Calculated properties

r²SCAN+rVV10 run on NaCs2TeBr6 (space group I4/mmm) finished: E_f = -1.29 eV per atom
r²SCAN+rVV10 run on WAlO4 (space group C2/m) finished: E_f = -2.76 eV per atom